First-principles data

* Ba3Ni6V2O8(AsO4)4 (No. 1): r2SCAN+U mass density 5.14 g/cm³, energy relative to competing phases 0 meV per atom
* CuNiTe2 (No. 164): r2SCAN meta-GGA magnetic moment 0.0 μ_B/atom
* Ta4WC4 (No. 62): r2SCAN meta-GGA average volume per atom 12 Å^3/atom
* Mn2Pt2Cu3 (C2/m), (31-1) surface: PET-MAD, on structures that it relaxed and DFT didn't (remark: on (31−1), next to Mn) MLIP activation barrier Ea for dissociation of adsorbed H2 at MLIP-optimized geometries 0.02 eV, MLIP transition-state energy for H2 dissociation on MLIP-relaxed structures -0.80 eV
* HfNiAs (R3m): r2SCAN meta-GGA magnetic moment 0.0 μ_B/atom
* Mg3NiSbTe2 (No. 160): r2SCAN+rVV10 average volume per atom 23 Å^3/atom
* W (Pm-3n): r2SCAN meta-GGA magnetic moment 0.0 μ_B/atom
* Cs3Cu2Cl5 (No. 62): r2SCAN meta-GGA self-trapping energy for holes 0.69 eV, separation between the STH level and the top of the valence band 1.54 eV
* BaMg3GeBiI (No. 164): r2SCAN+rVV10 theoretical bandgap energy 0.7 eV
* NaAuIn4 (No. 63): r2SCAN meta-GGA compression modulus 47 GPa
* W3TeSe5 (No. 8): G0W0 from r2SCAN (with r2SCAN's spin-orbit coupling added) theoretical min. direct gap (G0W0, incl. SOC) 1.51 eV, theoretical minimum direct gap minus fundamental gap from G0W0 with spin-orbit coupling 0.25 eV
* (10-12) GaSeBr surface (No. 156): r2SCAN+D4 surface energy γ 0.3 J/m^2
* (100) double perovskite Sr2CaTeO6 surface: r2SCAN meta-GGA (remark: perhaps lowered by a distortion) surface energy γ 1.3 J/m^2
* (001) K2Ca3Co8Ge8 surface (No. 139): r2SCAN+rVV10 surface energy γ 0.2 J/m^2
* CuGaW2O8 (No. 15): HSE06 hybrid DFT theoretical bandgap energy 2.1 eV
* Cs3Sc8S12 (No. 10): r2SCAN+rVV10 magnetic moment 0.0 μ_B/atom